First-principles data

| Crystal | Symmetry | Method | Remark | Result |
|---|---|---|---|---|
| monoclinic Bi1 F1 O3 Te1 | P21/m | DFT-r2SCAN | - | density 5.98 g/cm³ |
| monoclinic Mn1 O6 Pb1 Sr2 | P21/c | r²SCAN+U | - | magnetisation 0.27 T |
| BaCo2In3 | Cmcm | DFT-r2SCAN | metallic, and in good metals electrons carry most of the heat | bulk over shear modulus 1.78; longitudinal sound speed 3.82 km/s; transverse sound speed 2.16 km/s; mean sound speed 2.41 km/s; Debye temperature 253 K; minimum lattice thermal conductivity 0.56 W/(m K) |
| orthorhombic Ga4 In1 | Fmmm | DFT-r2SCAN | - | mean Bader charge (In) 0.13 e; mean Bader charge (Ga) -0.03 e |
| Sr2Zn3In | Cm | DFT-r2SCAN | - | unscreened plasma energy of free electrons 3.48 eV; least unscreened plasma energy over polarisations 2.67 eV; lowest plasmon 10.91 eV; plasmonic quality −ε1/ε2 at 633 nm 0.48; sunlight absorbed by an opaque piece 38 %; daylight through a 10 nm film 28 % |
| Ba3Zn2Bi4 | C2/m | r²SCAN+rVV10 | - | reflectance (450 nm) 49 %; reflectance (550 nm) 48 %; reflectance (633 nm) 41 %; reflectance (650 nm) 40 % |
| tetragonal Au5 Mg1 Y4 | P4/mmm | DFT-r2SCAN | - | states at Fermi level with spin-orbit coupling 0.51 per eV per atom |
| tetragonal Cu2 Pd6 Pt1 | P42/mnm | DFT-r2SCAN | - | formation energy -0.06 eV per atom |
| tetragonal Pd1 Pt1 Sr2 | P4/mmm | DFT-r2SCAN | - | mean Bader basin volume (Sr) 18.3 Å³; mean Bader basin volume (Pd) 31.1 Å³; mean Bader basin volume (Pt) 32.1 Å³ |
| orthorhombic Cd1 Cl5 Li1 Na2 | Cmc21 | DFT-r2SCAN | - | volume 22.9 Å³ per atom |
| tetragonal Cu1 La1 P2 Pd1 | I-4m2 | DFT-r2SCAN | - | mean Bader basin volume (La) 20.1 Å³; mean Bader basin volume (Pd) 17.2 Å³; mean Bader basin volume (Cu) 12.4 Å³; mean Bader basin volume (P) 17.9 Å³ |
| trigonal Hf1 Mg2 Rh3 | P-3m1 | DFT-r2SCAN | - | volume 15.5 Å³ per atom |
| BaLa8CoSi6O26 | P1 | r²SCAN+U shifted to the HSE06 gap | - | onset of direct absorption at 1 per μm 6.13 eV; computed onset above band gap 1.00 eV; onset of direct absorption at 10 per μm 6.72 eV; direct absorption at 589 nm 0.00 per μm; efficiency of an ideal solar cell 0.5 μm thick by direct absorption 0.0 % |
| beta-cadmium oxalate | - | DFT-r2SCAN | - | r2SCAN gap without the coupling 3.83 eV |
| monoclinic Cl8 Cu3 Ni1 | C2/m | r²SCAN+U+rVV10 | - | mean Bader charge (Cu) 1.02 e; mean Bader charge (Ni) 1.16 e; mean Bader charge (Cl) -0.53 e |
| orthorhombic La4 Si3 Zn1 | Pmm2 | DFT-r2SCAN | - | states at the Fermi level per eV per atom of its element (La 5d) 0.68; states at the Fermi level per eV per atom of its element (La 4f) 0.071; states at the Fermi level per eV per atom of its element (Zn 3d) 0.011; states at the Fermi level per eV per atom of its element (Si 3p) 0.16 |
| Rb3KHg2F9 | P-3m1 | DFT-r2SCAN | - | volume 19.2 Å³ per atom |
| La3GaGe | Pmmn | DFT-r2SCAN | - | states at the Fermi level per eV per atom of its element (La 5d) 0.78; states at the Fermi level per eV per atom of its element (La 4f) 0.082; states at the Fermi level per eV per atom of its element (Ga 4s) 0.020; states at the Fermi level per eV per atom of its element (Ga 4p) 0.28; states at the Fermi level per eV per atom of its element (Ge 4s) 0.019; states at the Fermi level per eV per atom of its element (Ge 4p) 0.15 |
| orthorhombic Ir3 Nb3 Rh2 | Immm | DFT-r2SCAN | - | mean Bader charge (Nb) 1.37 e; mean Bader charge (Rh) -0.47 e; mean Bader charge (Ir) -1.06 e |
| cubic F12 Mg3 Mn1 Tl4 | Im-3m | DFT-HSE06 | - | computed band gap with spin-orbit coupling 4.75 eV |
| orthorhombic Ge1 La1 Pt2 | Pnma | DFT-r2SCAN | - | electrons per atom (filled shells, Ge 4s) 1.4; band centre from the Fermi level (filled shells, Ge 4s) -9.52 eV; electrons per atom (filled shells, Ge 4p) 2.8; band centre from the Fermi level (filled shells, Ge 4p) -3.96 eV |
| SrGe2F11 | Ima2 | DFT-r2SCAN | - | electron density of states mass 14 m_e; effective density of conduction states at 300 K 1.3e+21 per cm³; hole mass 4.8 m_e; hole density of states mass 5.0 m_e; effective density of valence states at 300 K 2.8e+20 per cm³; distance to the next valence band of its spin 0.01 eV |
| monoclinic In3 Rh2 Zr2 | C2/m | DFT-r2SCAN | - | electrons per atom (filled shells, Zr 4d) 2.9; band centre from the Fermi level (filled shells, Zr 4d) -2.18 eV; electrons per atom (filled shells, Rh 4d) 8.3; band centre from the Fermi level (filled shells, Rh 4d) -2.90 eV; electrons per atom (filled shells, In 5s) 1.1; band centre from the Fermi level (filled shells, In 5s) -6.42 eV |
| orthorhombic O13 Sb6 | Imm2 | DFT-r2SCAN | - | density 5.69 g/cm³ |
| rhombohedral Ag8 F6 Se1 | R-3 | DFT-r2SCAN | - | energy above hull 20 meV/atom; cohesive energy 3.01 eV/atom; density 7.15 g/cm³ |
| hexagonal B6 C3 Th2 Zr1 | P6/mmm | DFT-r2SCAN | - | interband ε2 (0.5 eV) 49; interband ε2 (0.75 eV) 42; interband ε2 (1 eV) 42; interband ε2 (1.25 eV) 30; interband ε2 (1.5 eV) 17; interband ε2 (2 eV) 13 |
| hexagonal In2 Ir1 Mg6 | P-62m | DFT-r2SCAN | - | electrons per atom (filled shells, Ir 5d) 8.7; band centre from the Fermi level (filled shells, Ir 5d) -2.29 eV; electrons per atom (filled shells, In 5s) 1.6; band centre from the Fermi level (filled shells, In 5s) -5.52 eV; electrons per atom (filled shells, In 5p) 3.3; band centre from the Fermi level (filled shells, In 5p) -2.55 eV |
| rhombohedral Ag1 Ir2 Y4 | R-3m | DFT-r2SCAN | - | interband ε2 (3 eV) 9.6; interband ε2 (5 eV) 10 |
| Ni2AuAl | Pmmn | DFT-r2SCAN | - | nearest neighbours (Ni–Al) 2.51 Å; nearest neighbours (Ni–Au) 2.60 Å |
| tetragonal Au1 Ge5 La8 | I-4 | DFT-r2SCAN | - | resistivity times mean free path along worst axis 114 ×10⁻¹⁶ Ω m² |
| monoclinic Cu2 In3 La3 | C2/m | DFT-r2SCAN | - | electrons per atom (filled shells, In 5s) 1.2; band centre from the Fermi level (filled shells, In 5s) -5.50 eV; electrons per atom (filled shells, In 5p) 2.2; band centre from the Fermi level (filled shells, In 5p) -1.76 eV |
| trigonal Ag1 Co1 F6 In1 | P-31c | r²SCAN+U | - | elastic constant (C11) 106 GPa; elastic constant (C12) 68.5 GPa; elastic constant (C13) 40.0 GPa; elastic constant (C33) 40.8 GPa; elastic constant (C44) 13.9 GPa; elastic constant (C15) 5.0 GPa |